Computed values

GaN (space group P63mc), Fe on Ga's site at the threading mixed (a+c) dislocation, Burgers vector 1/3⟨11-23⟩, line along [0001], glide plane (1-100), lowest core structure found, one defect per 10.4 Å of line by r2SCAN → distance from Fe to its nearest atom (at the core, charge 0) 1.78 Å, Löwdin charge of Fe (at the core, charge 0) 1.22 e, Hirshfeld moment of Fe (at the core, charge 0) 2.61 μB, distance of its best site from the core's centre (charge 0) 4.6 Å, excess Voronoi volume of its best site in the clean core (charge 0) 8.5 %
InGaZnO4 in the amorphous state, In atom (bonded to 6 O; 3.20 Å from the defect) at interstitial H (charge -1; as H on metal; nearest metals Ga at 1.6 Å, Zn at 2.9 Å, Ga at 3.2 Å, In at 3.2 Å and Ga at 3.3 Å) by r2SCAN (remark: not checked against measurements; a learned potential made the glass; usually not the lowest form at this charge; without the cell's charged background, about 0.2 eV higher per unit of positive charge; with the core hole its sign may differ) → initial-state In 1s binding-energy shift (relative to its element's mean in the defect-free film) 0.07 eV, initial-state In 1s binding-energy shift (relative to the same atom without the defect) -0.09 eV